Simulation summary

At the r2SCAN level, Sc5AgZn4 (P4/mmm) shows a 3d orbital population per Sc atom (occupied states) of 2.1, a band center ε_3d − E$_{F}$ of occupied Sc states of -1.60 eV, a 4d orbital population per Ag atom (occupied states) of 9.7, a band center ε_4d − E$_{F}$ of occupied Ag states of -5.36 eV, a 3d orbital population per Zn atom (occupied states) of 9.9 and a band center ε_3d − E$_{F}$ of occupied Zn states of -7.25 eV.
According to r²SCAN+rVV10, FrAuS (#63) has a 5d orbital population per Au atom (occupied states) of 9.6, a mean energy of the filled gold 5d states measured from the valence band edge of -3.51 eV, a 3p orbital population per S atom (occupied states) of 4.9 and a mean energy of the filled sulfur 3p states measured from the valence band edge of -2.64 eV.
At the r2SCAN level, K$_{3}$PtO$_{2}$ (#58) shows a 3p orbital population per K atom (occupied states) of 5.9, a mean energy of the filled potassium 3p states measured from the valence band edge of -14.55 eV, a 5d orbital population per Pt atom (occupied states) of 8.6, a mean energy of the filled platinum 5d states measured from the valence band edge of -2.61 eV, a 2p orbital population per O atom (occupied states) of 5.1 and a mean energy of the filled oxygen 2p states measured from the valence band edge of -3.35 eV.
At the r2SCAN level, Fe5RhPt4 (Pmmm) shows a 3d orbital population per Fe atom (occupied states) of 6.5, a band center ε_3d − E$_{F}$ of occupied Fe states of -3.86 eV, a 4d orbital population per Rh atom (occupied states) of 8.4, a band center ε_4d − E$_{F}$ of occupied Rh states of -2.96 eV, a 5d orbital population per Pt atom (occupied states) of 9.0 and a band center ε_5d − E$_{F}$ of occupied Pt states of -4.16 eV.
According to r2SCAN, Sr$_{3}$EuIrO$_{6}$ (#167) has a 5d orbital population per Eu atom (occupied states) of 1.2, a mean energy of the filled europium 5d states measured from the valence band edge of -3.88 eV, a 4f orbital population per Eu atom (occupied states) of 6.4, a mean energy of the filled europium 4f states measured from the valence band edge of -0.95 eV, a 5d orbital population per Ir atom (occupied states) of 7.0 and a mean energy of the filled iridium 5d states measured from the valence band edge of -2.90 eV.
According to r2SCAN, Hf$_{3}$Ni$_{4}$Sb$_{4}$ (#121) has a 5d orbital population per Hf atom (occupied states) of 3.2, a mean energy of the filled hafnium 5d states measured from the valence band edge of -2.51 eV, a 3d orbital population per Ni atom (occupied states) of 8.9, a mean energy of the filled nickel 3d states measured from the valence band edge of -2.00 eV, a 5s orbital population per Sb atom (occupied states) of 1.5 and a mean energy of the filled antimony 5s states measured from the valence band edge of -9.83 eV.
According to r2SCAN, La$_{2}$Bi$_{7}$O$_{14}$ (#1) has a 5d orbital population per La atom (occupied states) of 1.1, a mean energy of the filled lanthanum 5d states measured from the valence band edge of -2.94 eV, a 4f orbital population per La atom (occupied states) of 0.2, a mean energy of the filled lanthanum 4f states measured from the valence band edge of -1.95 eV, a 6s orbital population per Bi atom (occupied states) of 1.6 and a mean energy of the filled bismuth 6s states measured from the valence band edge of -8.45 eV.
According to r2SCAN, BaYSi2 (Cmcm) has a 5p orbital population per Ba atom (occupied states) of 6.0, a band center ε_5p − E$_{F}$ of occupied Ba states of -14.05 eV, a 4d orbital population per Y atom (occupied states) of 2.2, a band center ε_4d − E$_{F}$ of occupied Y states of -2.28 eV, a 3p orbital population per Si atom (occupied states) of 3.2 and a band center ε_3p − E$_{F}$ of occupied Si states of -3.03 eV.
According to r2SCAN, ZrRhCuSn (#216) has a 5s orbital population per Sn atom (occupied states) of 1.3, a band center ε_5s − E$_{F}$ of occupied Sn states of -8.61 eV, a 5p orbital population per Sn atom (occupied states) of 3.1 and a band center ε_5p − E$_{F}$ of occupied Sn states of -3.70 eV.
At the r2SCAN level, La$_{2}$PdSi (#38) shows a 3p orbital population per Si atom (occupied states) of 3.0 and a band center ε_3p − E$_{F}$ of occupied Si states of -1.91 eV.
According to r²SCAN+rVV10, KAsP2S6 (P21) has a 3p orbital population per K atom (occupied states) of 6.0, a mean energy of the filled potassium 3p states measured from the valence band edge of -12.35 eV, a 4s orbital population per As atom (occupied states) of 1.9, a mean energy of the filled arsenic 4s states measured from the valence band edge of -9.81 eV, a 4p orbital population per As atom (occupied states) of 2.6 and a 3p orbital population per P atom (occupied states) of 2.9.
According to r2SCAN, ScGa$_{2}$Al (#123) has a 3p orbital population per Al atom (occupied states) of 2.0 and a band center ε_3p − E$_{F}$ of occupied Al states of -4.10 eV.